Simulation summary

With DFT-r2SCAN, we obtain for an O vacancy in the interfacial region of orthorhombic HfO2(100) on amorphous Al2O3 (4.2 Å into the amorphous Al2O3 from interface 1, at a site bonded to 3 Al) (remark: one site in one model; a metastable level in HSE06; the same calculation in HSE06 missed its lab check) a CTL (+1/0) relative to the o-HfO2 VBM of 2.91 eV. Calculations on an O vacancy plus Cl close to the interface between orthorhombic-phase HfO2(100) and amorphous SiO2 (0.7 Å into the orthorhombic HfO2 from interface 1) with DFT-r2SCAN (remark: one site in one model; the same calculation in HSE06 missed its lab check) yield a CTL (+1/-1) relative to the o-HfO2 VBM of 4.69 eV.